Formula	Symmetry	Method	ΔHf [eV atom⁻¹]
Ru4Al5Ge	Cmmm	r2SCAN meta-GGA	-0.67